Calculated properties

PBEsol on HSE06 geometries gives Ti on Mg's site next to a vacancy of O in MgO (space group Fm-3m) (charge -1, spin 3/2, about C4v symmetry, nucleus: Mg with 5 O at 2.11 to 2.15 Å, 2.81 Å from the atom with the most spin, mean of 4 alike) (remark: not a gapped ground state in this method; the isotropic part lacks core polarization) an A$_{iso}$(²⁵Mg) of -7.90 MHz and a b(²⁵Mg) = (A∥ − a)/2 of -0.60 MHz.

PBEsol on HSE06 geometries predicts that a Mg–C defect pair (MgAl–CAl) in α-Al$_2$O$_3$ (charge +1, spin 1/2, about C1 symmetry, nucleus: Mg with 6 O at 1.94 to 2.27 Å, part of the defect, 1.96 Å from the atom with the most spin) (remark: the isotropic part lacks core polarization) has an A$_{iso}$(²⁵Mg) of 2.52 MHz and a b(²⁵Mg) = (A∥ − a)/2 of -0.26 MHz.

r2SCAN on HSE06 geometries predicts that Al on C's site next to Mg on C's site in C (space group Fd-3m) (charge +1, spin 1, about C3v symmetry, nucleus: Mg with 6 C at 1.99 to 2.25 Å and 1 Al at 2.12 Å, part of the defect, 1.99 Å from the atom with the most spin) (remark: the isotropic part lacks core polarization) has an A$_{iso}$(²⁵Mg) of 10.3 MHz and a b(²⁵Mg) = (A∥ − a)/2 of 1.57 MHz.

r2SCAN on HSE06 geometries predicts that a N–Mg defect pair (NO–MgTi) in anatase TiO$_2$ (space group #141) (charge 0, spin 1/2, about Cs symmetry, nucleus: Mg with 5 O at 1.95 to 2.09 Å, part of the defect, 2.71 Å from the atom with the most spin) (remark: the isotropic part lacks core polarization) has an A$_{iso}$(²⁵Mg) of 0.01 MHz and a b(²⁵Mg) = (A∥ − a)/2 of -0.14 MHz.

r2SCAN on HSE06 geometries gives a Li–Mg defect pair (Li$_{i}$–Mg$_{Si}$) in alpha-quartz SiO$_2$ (charge +1, spin 1, about C2 symmetry, nucleus: Mg with 4 O at 1.87 to 1.96 Å and 1 Li at 2.58 Å, part of the defect, 1.96 Å from the atom with the most spin) (remark: the ground state is unsure; the isotropic part lacks core polarization) an A$_{iso}$(²⁵Mg) of 3.51 MHz and a b(²⁵Mg) = (A∥ − a)/2 of -0.11 MHz.

HSE predicts that a vacancy–Mg defect pair (VN–MgB) in zinc-blende BN (charge +1, spin 1/2, about C3v symmetry, nucleus: Mg with 3 N at 1.91 Å, part of the defect, 2.48 Å from the atom with the most spin) (remark: the isotropic part lacks core polarization) has an A$_{iso}$(²⁵Mg) of -48.7 MHz and a b(²⁵Mg) = (A∥ − a)/2 of -5.16 MHz.

r2SCAN on HSE06 geometries gives a N–Mg defect pair (NO–MgHf) in baddeleyite-type HfO$_2$ (charge 0, spin 1/2, on the O site with 3 Hf at a mean 2.08 Å, about C1 symmetry, nucleus: Mg with 6 O at 2.01 to 2.29 Å and 1 N at 2.37 Å, part of the defect, 2.37 Å from the atom with the most spin) (remark: the isotropic part lacks core polarization) an A$_{iso}$(²⁵Mg) of 2.61 MHz and a b(²⁵Mg) = (A∥ − a)/2 of -0.29 MHz.

r2SCAN on HSE06 geometries gives a vacancy–Mg defect pair (VAl–MgAl) in AlN (charge 0, spin 1, about Cs symmetry, nucleus: Mg with 4 N at 2.01 to 2.06 Å, part of the defect, 3.11 Å from the atom with the most spin) (remark: the ground state is unsure; may be spin-contaminated; the isotropic part lacks core polarization) an A$_{iso}$(²⁵Mg) of -1.83 MHz and a b(²⁵Mg) = (A∥ − a)/2 of 0.22 MHz.

HSE predicts that F on O's site next to Mg on Hf's site in HfZrO4 (space group Pc) (polar orthorhombic phase, Hf and Zr in alternate (001) planes, charge 0, spin 1/2, on the O site with 1 Hf and 2 Zr at a mean 2.11 Å, about C1 symmetry, nucleus: Mg with 6 O at 2.09 to 2.34 Å and 1 F at 2.28 Å, part of the defect, 2.1 Å from the atom with the most spin) (remark: this charge is never the stable one; the isotropic part lacks core polarization) has an A$_{iso}$(²⁵Mg) of 2.90 MHz and a b(²⁵Mg) = (A∥ − a)/2 of -0.24 MHz.

PBEsol on HSE06 geometries gives Li on Zn's site next to Mg on Zn's site in wurtzite ZnO (space group P63mc) (charge 0, spin 1/2, about Cs symmetry, nucleus: Mg with 4 O at 1.93 to 1.97 Å, part of the defect, 3.28 Å from the atom with the most spin) (remark: another electronic state than HSE06's; the isotropic part lacks core polarization) an A$_{iso}$(²⁵Mg) of 0.20 MHz and a b(²⁵Mg) = (A∥ − a)/2 of -0.02 MHz.